TiZr in Pmmn, (100) surface, 6.1 Å film
functional: PBEsol
mean nearest-neighbour distance: 2.820 angstrom
film thickness t from the outermost nuclear positions: 4.622 angstrom
minimum nearest-neighbour distance: 2.753 angstrom

MoSSe in P-6m2, hexagonal, sulfur-site arsenic (As_S), 1 of 8 replaced
functional: PBE+D3(BJ)
energy of substitution: 1.70 eV

InGaS2, neutral gallium-on-indium antisite defect (Ga_In) in a sheet, 36-atom host supercell
functional: PBE
remark: doubtful
CBM depth below vacuum: 4.44 eV

Bi3SbSeTe5 in Pm, monoclinic
functional: PBE+D3(BJ)
mean layer spacing: 10.01 angstrom

K2Na2OCl2 in I4/mmm
functional: r²SCAN
a: 5.170 angstrom
c lattice constant: 13.76 angstrom
mass density: 1.906 g/cm³
mean nearest-neighbour distance: 2.428 angstrom
average nearest-neighbor distance for chlorine atoms: 2.634 angstrom

In3PSb2 in P3m1, (11-20) surface, 4.5 Å film
functional: PBE
surface energy γ: 0.29 J m⁻²

ZrSc2Ru3P3 in Amm2, orthorhombic
functional: PBE
average volume per atom: 15.2 Å³ per atom

TaMoSe2Te2 in P3m1, trigonal, tellurium-site bismuth (Bi_Te) (next to 3 Mo), biaxial ε∥ = +1.2% on (0001), 25% Bi
functional: rev-vdW-DF2
remark: doubtful
D(E) averaged from about 0.4 eV below to about 0.4 eV above EF: 0.604 states/eV per atom

LaSeBr in Pnma, orthorhombic
functional: PET-MAD-S 1.6 (machine-learned potential)
average volume per atom: 28.0 Å³ per atom

Zr2CN in Pmmm, S substituting for N, under +3% of biaxial strain in the (100) plane ({110} on the underlying cubic axes), 1 in 8
functional: PBE
remark: doubtful: it includes the strain energy of another functional's geometry
energy of substitution: 1.29 eV

ZrSiC2 in P63mc, (10-10) surface, 8.8 Å film
functional: HSE06@PBE
IP: 4.64 eV

InGaAlSb3 (100) surface in Imm2, orthorhombic, film thickness 11.1 Å
functional: PBE
IP: 4.55 eV

Ta2MoCN2 (010) surface in Amm2, orthorhombic, film thickness 4.5 Å
functional: PBEsol
electron work function: 4.43 eV

Ti3SnSe8, sheet
functional: PBEsol
calculated ε(lowest unoccupied) − ε(highest occupied): 0.000 eV

RhPt (11-20) surface in R-3m, rhombohedral, film thickness 6.8 Å
functional: PBEsol
electron work function: 5.01 eV

zinc-blende gallium monophosphide in F-43m, cubic, neutral phosphorus-on-gallium antisite defect (P_Ga), 32-atom supercell, P-rich conditions
functional: PET-OMat-S+D3(BJ) (machine-learned potential)
E_f: 1.74 eV

CdHgSTe in P3m1, trigonal
functional: PBEsol
a: 4.374 angstrom
c lattice constant: 14.28 angstrom

hexagonal close-packed elemental potassium
functional: PBE+D3(BJ)
D(E) averaged from about 0.2 eV below to about 0.2 eV above EF: 0.737 states/eV per atom
average band velocity magnitude at EF: 7.957 10⁵ m/s

tetragonal zirconium oxide sulfide (100) surface in P4/nmm, tetragonal, film thickness 5.4 Å
functional: HSE06@PBE
CBM depth below vacuum: 3.48 eV

L12 scandium trialuminide (111) surface, film thickness 7.1 Å
functional: PBEsol
surface energy γ: 1.42 J m⁻²

In3PAs2 in P3m1, trigonal
functional: PET-OMAD-S (machine-learned potential)
average volume per atom: 27.3 Å³ per atom

Mg2Zn4SSe5 in P3m1, trigonal
functional: PBE
a: 4.071 angstrom
c lattice constant: 20.12 angstrom
mass density: 4.238 g/cm³
mean nearest-neighbour distance: 2.476 angstrom
mean interatomic distance between zinc and its 4 nearest neighbouring atoms: 2.475 angstrom

WReO6 in P4/mmm, tetragonal
functional: PBE
D(E) averaged from about 0.4 eV below to about 0.4 eV above EF: 0.171 states/eV per atom

WC-type niobium(III) nitride (11-20) surface in P-6m2, hexagonal, film thickness 11.8 Å
functional: MACE-MPA-0 (machine-learned potential)
surface energy γ: 2.40 J m⁻²